Compound	Space group	Case	Method	Remark	Result
ZrPd2Cu	Pmmn, no. 59	-	MACE-MPA-0 (machine-learned potential)	without LO-TO splitting	ω_max(Γ) 195 cm⁻¹
Zr2MoSi2	P4/mbm, no. 127	Si-site In, 1-in-12 replacement	GGA-PBEsol	-	mean density of states in a window of roughly ±0.4 eV centred on E_F 0.414 states/eV per atom